DFT results

When monoclinic NbNS [P2₁/m, #11] is calculated with r²SCAN, the high-frequency dielectric constant ε∞ is 11.88. We ran r²SCAN on NaTaMoO6 [Cm] and found that its high-frequency dielectric constant ε∞ is 3.78. When monoclinic FeSbS [P2₁/c, #14] is calculated with r²SCAN, the high-frequency dielectric constant ε∞ is 22.85, the frequency of the lowest-lying optical mode is 110 cm-1, the top of the phonon spectrum at Γ with the LO–TO correction applied is 444 cm-1, the maximum principal refractive index n_max is 4.83 and the average Born effective charge of Fe is -5.81 e. When trigonal bismuth thioiodide [P3m1, #156] is calculated with r²SCAN, the high-frequency dielectric constant ε∞ is 8.36. When orthorhombic Li₂Si₆O₁₃ [Ccc2, #37] is calculated with r²SCAN, the high-frequency dielectric constant ε∞ is 2.34. We ran r²SCAN on As4Te3S3 [P21] and found that its high-frequency dielectric constant ε∞ is 10.67. When trigonal Rb₂KSc(BO₃)₂ [P3̄m1, #164] is calculated with HSE06, the high-frequency dielectric constant ε∞ is 2.81, the frequency of the softest optical mode at the Brillouin-zone center is 74 cm-1 and the top of the phonon spectrum at Γ with the LO–TO correction applied is 1329 cm-1. When montroydite (mercury monoxide) [Pnma, #62] is calculated with PBEsol, the high-frequency dielectric constant ε∞ is 6.00, the frequency of the softest optical mode at the Brillouin-zone center is 35 cm-1, the top of the phonon spectrum at Γ with the LO–TO correction applied is 657 cm-1 and the summed width of the hyperbolic frequency windows is 235 cm-1.